Relaxed structures from a DFT study of SiH3 adsorbed on Si-terminated C54-TiSi2(111) precovered with 15.4 F per nm²

They can include metastable forms and reference structures, such as a clean host or a free molecule. Learned potentials proposed many of the starting structures, and made any amorphous part.

A slab (F21H3Si49Ti24), relaxed in rev-vdW-DF2 with the first 30 atoms held:
97
Lattice="11.8869 0 0 -3.2621 11.4608 0 0 0 25" pbc="T T F"
Si 0.07 2.651 6
Si 6.014 2.651 6
Si 2.945 6.471 6
Si 8.889 6.471 6
Si -0.123 10.292 6
Si 5.82 10.292 6
Si 3.042 1.896 6.934
Si 8.986 1.896 6.934
Si -0.026 5.716 6.934
Si 5.917 5.716 6.934
Si 2.849 9.536 6.934
Si 8.792 9.536 6.934
Ti 5.072 0.384 7.256
Ti 11.016 0.384 7.256
Ti 2.004 4.204 7.256
Ti 7.947 4.204 7.256
Ti -1.065 8.024 7.256
Ti 4.879 8.024 7.256
Ti -0.968 3.448 8.19
Ti 4.975 3.448 8.19
Ti 1.907 7.269 8.19
Ti 7.85 7.269 8.19
Ti -1.162 11.089 8.19
Ti 4.782 11.089 8.19
Si 1.062 1.936 8.512
Si 7.005 1.936 8.512
Si 3.937 5.757 8.512
Si 9.88 5.757 8.512
Si 0.868 9.577 8.512
Si 6.812 9.577 8.512
Si 4.011 1.217 9.4
Si 9.982 1.207 9.409
Si 0.93 5.035 9.39
Si 6.876 5.033 9.425
Si 3.775 8.802 9.41
Si -2.121 8.841 9.464
Si 2.88 3.457 9.646
Si 8.806 3.476 9.647
Si 2.621 11.116 9.602
Si -0.175 7.269 9.663
Si 5.735 7.319 9.721
Si 8.7 11.113 9.723
Si 2.784 6.41 10.649
Si 0.056 2.688 10.668
Si 5.933 2.69 10.739
Si 8.733 6.405 10.681
Si -0.191 10.292 10.74
Si 5.929 10.372 10.676
Ti 4.869 4.997 10.936
Ti 2.053 1.203 10.98
Ti 7.978 1.232 10.957
Ti -1.032 5.005 11.023
Ti 1.861 8.768 11.036
Ti 7.899 8.803 11.291
Si 3.81 10.489 11.647
Si 9.869 2.757 11.803
Ti 4.906 0.317 11.922
Ti 10.918 0.403 11.944
Ti 1.81 4.161 11.857
Ti 7.761 4.187 11.948
Ti -1.219 7.955 11.915
Ti 4.501 7.992 11.983
Si 3.943 2.752 12.08
Si 0.887 6.482 12.2
Si 6.661 6.547 12.174
Si -2.053 10.554 12.229
F 2.687 8.542 12.935
F 9.062 7.945 12.984
Si 1.407 1.699 13.321
Si 7.319 1.598 13.374
Si 6.832 9.445 13.525
Si 10.365 4.937 13.586
F 3.864 6.549 13.637
F 4.142 3.173 13.667
F 6.956 3.225 13.691
F 1.261 3.357 13.689
F 8.695 5.025 13.749
F 6.59 11.099 13.698
F 5.78 1.012 13.77
F -0.156 1.317 13.795
F 6.701 6.57 13.824
F 0.712 10.788 13.814
F 5.244 8.982 13.862
F -0.382 8.536 13.966
Si -0.769 10.132 14.127
Si 2.274 6.595 14.244
F 10.612 3.632 14.508
F -1.078 6.104 14.615
F 8.069 1.247 14.74
F 2.187 1.256 14.666
F 7.548 9.142 14.92
F 2.294 5.193 15.047
H 2.247 9.536 15.575
F -1.016 10.244 15.685
Si 2.177 8.124 16.039
H 0.911 7.866 16.779
H 3.36 7.794 16.886

A slab (F21H3Si49Ti24), relaxed in rev-vdW-DF2 with the first 30 atoms held:
97
Lattice="11.8869 0 0 -3.2621 11.4608 0 0 0 25" pbc="T T F"
Si 0.07 2.651 6
Si 6.014 2.651 6
Si 2.945 6.471 6
Si 8.889 6.471 6
Si -0.123 10.292 6
Si 5.82 10.292 6
Si 3.042 1.896 6.934
Si 8.986 1.896 6.934
Si -0.026 5.716 6.934
Si 5.917 5.716 6.934
Si 2.849 9.536 6.934
Si 8.792 9.536 6.934
Ti 5.072 0.384 7.256
Ti 11.016 0.384 7.256
Ti 2.004 4.204 7.256
Ti 7.947 4.204 7.256
Ti -1.065 8.024 7.256
Ti 4.879 8.024 7.256
Ti -0.968 3.448 8.19
Ti 4.975 3.448 8.19
Ti 1.907 7.269 8.19
Ti 7.85 7.269 8.19
Ti -1.162 11.089 8.19
Ti 4.782 11.089 8.19
Si 1.062 1.936 8.512
Si 7.005 1.936 8.512
Si 3.937 5.757 8.512
Si 9.88 5.757 8.512
Si 0.868 9.577 8.512
Si 6.812 9.577 8.512
Si 4.038 1.194 9.407
Si 9.947 1.189 9.421
Si 0.929 5.016 9.392
Si 6.884 5.041 9.435
Si 3.798 8.85 9.402
Si -2.112 8.85 9.454
Si 2.884 3.45 9.65
Si 8.825 3.464 9.674
Si -0.185 7.27 9.675
Si 5.743 7.294 9.701
Si 2.713 11.11 9.686
Si 8.675 11.112 9.698
Si 2.765 6.467 10.592
Si -0.009 2.657 10.726
Si 5.963 2.72 10.708
Si 8.815 6.442 10.675
Si -0.177 10.327 10.725
Si 5.763 10.31 10.707
Ti 2.028 1.217 10.932
Ti 1.826 8.799 10.942
Ti 7.94 1.18 11.005
Ti -1.026 4.977 10.986
Ti 4.88 5.082 11.105
Ti 7.886 8.887 11.24
Ti 10.888 0.316 11.932
Ti 4.907 0.392 11.925
Si 3.877 2.78 11.882
Ti 1.811 4.176 11.884
Ti 7.777 4.215 11.943
Ti 4.605 7.931 11.934
Si 3.666 10.378 11.937
Si 9.859 2.701 12.03
Ti -1.206 7.969 11.963
Si 6.875 6.612 12.123
Si 0.92 6.536 12.162
Si -1.996 10.608 12.216
F 4.456 6.141 12.832
F 8.975 8.203 12.903
Si 1.465 1.708 13.299
Si 7.208 1.661 13.404
Si -1.466 5.149 13.491
Si 6.842 9.515 13.513
F 9.931 2.637 13.697
F 1.215 3.345 13.7
F 6.965 3.319 13.707
F 6.509 11.149 13.71
F 5.592 1.317 13.757
F 8.795 4.945 13.814
F 6.913 6.654 13.767
F -0.005 1.152 13.855
F -1.413 6.746 13.918
F 5.332 8.902 13.879
F 0.759 10.968 13.858
F -0.179 8.738 14.001
F 2.964 7.842 14.123
Si -0.704 10.28 14.135
Si 1.89 6.621 14.379
F 2.365 1.38 14.611
F 2.783 5.293 14.634
F 7.828 1.188 14.797
F -0.744 4.609 14.824
F 7.624 9.253 14.88
F -1.046 10.395 15.675
H -0.609 6.989 16.447
Si 0.867 7.129 16.458
H 1.258 8.539 16.75
H 1.49 6.204 17.447

A slab (F21Si48Ti24), relaxed in rev-vdW-DF2 with the first 30 atoms held:
93
Lattice="11.8869 0 0 -3.2621 11.4608 0 0 0 25" pbc="T T F"
Si 0.07 2.651 6
Si 6.014 2.651 6
Si 2.945 6.471 6
Si 8.889 6.471 6
Si -0.123 10.292 6
Si 5.82 10.292 6
Si 3.042 1.896 6.934
Si 8.986 1.896 6.934
Si -0.026 5.716 6.934
Si 5.917 5.716 6.934
Si 2.849 9.536 6.934
Si 8.792 9.536 6.934
Ti 5.072 0.384 7.256
Ti 11.016 0.384 7.256
Ti 2.004 4.204 7.256
Ti 7.947 4.204 7.256
Ti -1.065 8.024 7.256
Ti 4.879 8.024 7.256
Ti -0.968 3.448 8.19
Ti 4.975 3.448 8.19
Ti 1.907 7.269 8.19
Ti 7.85 7.269 8.19
Ti -1.162 11.089 8.19
Ti 4.782 11.089 8.19
Si 1.062 1.936 8.512
Si 7.005 1.936 8.512
Si 3.937 5.757 8.512
Si 9.88 5.757 8.512
Si 0.868 9.577 8.512
Si 6.812 9.577 8.512
Si 4.021 1.177 9.421
Si 9.955 1.189 9.425
Si 0.943 5.032 9.409
Si 6.877 5.035 9.425
Si 3.805 8.835 9.407
Si -2.131 8.844 9.457
Si 8.81 3.465 9.64
Si 2.896 3.461 9.652
Si -0.184 7.272 9.653
Si 5.756 7.296 9.702
Si 2.701 11.092 9.673
Si 8.671 11.103 9.72
Si 0.067 2.736 10.713
Si 5.973 2.693 10.689
Si 8.735 6.389 10.675
Si 2.851 6.499 10.689
Si -0.217 10.307 10.739
Si 5.815 10.301 10.735
Ti 4.857 4.968 10.935
Ti 1.811 8.806 10.919
Ti 2.001 1.195 10.968
Ti 7.932 1.15 11.006
Ti -1.03 5.022 11.044
Ti 7.87 8.794 11.271
Si 3.901 2.614 11.819
Si 9.849 2.724 11.792
Ti 10.897 0.386 11.942
Ti 1.888 4.217 11.851
Ti 7.777 4.16 11.94
Ti -1.247 7.956 11.906
Si 3.699 10.342 11.88
Ti 4.91 0.295 11.955
Ti 4.642 7.993 11.961
Si 6.672 6.48 12.155
Si 0.933 6.584 12.152
Si -2.066 10.561 12.238
F 9.011 7.924 12.948
F 3.844 3.93 13.018
Si 1.413 1.748 13.32
Si 7.202 1.626 13.396
Si 6.88 9.484 13.529
Si 10.357 4.923 13.601
F 6.866 3.268 13.678
F 1.307 3.401 13.721
F 3.732 6.984 13.682
F 6.607 11.132 13.72
F 5.639 1.128 13.827
F -0.126 1.337 13.815
F 8.682 5.004 13.753
F 6.665 6.571 13.806
F 5.32 8.989 13.892
F 0.696 10.706 13.863
F -0.538 8.497 13.976
Si -0.809 10.112 14.147
Si 2.138 6.831 14.16
F 10.59 3.592 14.49
F 2.265 1.306 14.624
F -1.077 6.06 14.655
F 7.965 1.271 14.754
F 7.642 9.184 14.899
F 1.94 8.175 14.994
F 2.204 5.645 15.214
F -1.098 10.262 15.69
